Simulation summary

Calculations on Tl at the In position (Tl_In) in CuIn₂MnS₄ (I4̄2m, no. 121) (1 in 8) with DFT-HSE06 (remark: doubtful: the cells may differ in a second way, such as a distortion that only some of them made, so their differences needn't come from the stated change) yield a DOS near EF (about ±0.4 eV) of 0.122 states/eV per atom, a spin polarisation in the vicinity of the Fermi level of 2.18 % and a total spin magnetic moment of the cell of 19.2 Bohr magnetons.

Calculations on a neutral missing K atom (v_K) in CsKS (P4/nmm, no. 129) (24-atom cell) with r2SCAN+D3(BJ)-ATM yield a total spin magnetic moment of the cell of 1 Bohr magnetons and a maximum local spin moment of 0.161 Bohr magnetons.

Calculations on a 2D form of Mo₂S₆W (Cm, no. 8) (1 layer) with SevenNet-l3i5+D3(BJ) (machine-learned potential) yield an energy of cleavage of 0.5 J m⁻².

With DFT-PBEsol, we obtain for CdCuGd (P6̄2m, no. 189) a net magnetic moment μ of 2.4 Bohr magnetons per atom.

With DFT-PBEsol, we obtain for NiRuSc₂ (P4/mmm, no. 123) a DOS near EF (about ±0.2 eV) of 0.413 states/eV per atom, a Voigt–Reuss–Hill shear modulus of 63.63 GPa, an aggregate Young's modulus Y (VRH) of 165.1 GPa, a C11 of 247.0 GPa, a C12 of 88.09 GPa and a C13 of 81.08 GPa.

With DFT-HSE06, we obtain for the (110) surface plane of O₄TiV (Pmma, no. 51) (6.6 Å film) (remark: doubtful) a calculated band gap Eg of 0.7 eV.

Calculations on AsCd₆S₂Se₅Zn₂ (Pm, no. 6) (close pair) with WC (remark: doubtful) yield a total spin magnetic moment of the cell of 0.002 Bohr magnetons and a maximum local spin moment of 0.001 Bohr magnetons.

With mBEEF, we obtain for the (001) surface plane of CoNi₅ (P2/m, no. 10) (18.0 Å film) a DOS near EF (about ±0.2 eV) of 0.661 states/eV per atom, a spin polarisation in the vicinity of the Fermi level of -54.98 % and a maximum local spin moment of 1.816 Bohr magnetons.